DFT results

| Compound | Symmetry | System | Theory | Remark | Result |
|---|---|---|---|---|---|
| Nb3In | No. 223 | - | WC | - | mean density of states in a window of roughly ±0.4 eV centred on E_F 1.360 states/eV per atom |
| Ge3SSeTe | No. 8 | neutral S_Se defect, 24-atom supercell | HSE06@PBE | - | calculated largest energy gap near the Fermi level 0.609 eV; calculated energy gap between occupied and unoccupied states 0.609 eV |
| MgYRh2Sn2 | C2/m | - | HSE06 | - | mean density of states in a window of roughly ±0.4 eV centred on E_F 0.384 states/eV per atom |
| Pt3Ni | Pmmm | (110) surface, 8.8 Å film | HSE12 | - | work function φ 5.23 eV |
| PbSn5S6 | C2/m | - | PBEsol | - | volume 24.0 Å^3/atom |
| In2AlAs2Sb | I-4m2 | Se substituting for As, 1 in 10 | LDA | doubtful: it includes the strain energy of another functional's geometry | substitution energy -0.14 eV |
| RbK3Au2P2 | No. 6 | neutral V_P defect (site 1 of 2), 32-site supercell, all Δμ = 0 relative to the elemental phases | LDA | doubtful: it includes the strain energy of another functional's geometry | formation energy E_f 2.92 eV |
| Cs2SbOF5 | No. 107 | (100) surface plane, 9.5 Å thin film | HISS | - | E_vac − E_VBM 7.87 eV |
| Y6AuSe5 | No. 12 | - | LDA+SOC | - | mean density of states in a window of roughly ±0.4 eV centred on E_F 0.409 states/eV per atom |
| CaMgW2O8 | I-4 | - | M06-SX | - | volume 12.1 Å^3/atom |
| TaNbAu4 | No. 65 | - | PET-OMat-S (machine-learned potential) | - | compression modulus 181 GPa |
| BaRhPdBi2 | P21/m | - | r2SCAN | - | mean density of states in a window of roughly ±0.2 eV centred on E_F 0.578 states/eV per atom |
| Sc3RhAu2 | P4/mmm | - | r2SCAN | - | volume 18.4 Å^3/atom |
| ZrPdAl5 | No. 123 | Ni_Al defect (11-fold site), substitution level 1/20 | vdW-DF-cx | doubtful: it includes the strain energy of another functional's geometry | substitution energy -0.52 eV |
| Hf2Sn | - | film, in (001) orientation,, around 14 Å in thickness | LDA | - | mean density of states in a window of roughly ±0.2 eV centred on E_F 1.207 states/eV per atom |
| Pb3SnSSe3 | Cm | - | HSE06 | - | E_form -0.54 eV/atom |